First-principles data

Task: estimate the r2SCAN+rVV10 result for O-covered Cu(110) at a coverage of 8.4 O atoms/nm², starting from the clean surface (0.72 nm² surface cell) (remark: a rebuilt layer, which a real surface needn't reach; from a provisional projection).
Answer: arithmetic mean of the O-Cu ICOHP over added O atoms bonded to 4 Cu -2.31 eV and avg. O-Cu bond order from ICOBI, added O on 4 Cu 0.29